DFT results

K3BS3 (P21/c, no. 14)
functional: a search for surface states (r2SCAN+rVV10)
calculated extension of empty surface states into the gap from the conduction band edge: 0.00 eV
calculated band gap narrowing due to occupied surface states: 0.07 eV
calculated total in-gap energy width of surface states: 0.07 eV